At the DFT-r2SCAN level, a Zn atom (neighbours O at 1.94, 1.95, 1.97 and 2.05 Å; nearest metal Ga at 3.07 Å; 2.74 Å from the defect) at interstitial H (charge 0; as H on metal; nearest metals Zn at 1.8 Å, Zn at 2.7 Å, Ga at 3.0 Å, Ga at 3.3 Å and Ga at 3.3 Å) in amorphous InGaZnO4 (remark: a learned potential made the glass; this form is never the stable one in HSE06) shows a s-projected atomic spin population (PAW sphere) of -0.001 electrons, a p-projected spin density integrated over the atomic PAW sphere of -0.002 electrons and a n$_d$↑ − n$_d$↓ in the atom's PAW sphere of 0.001 electrons.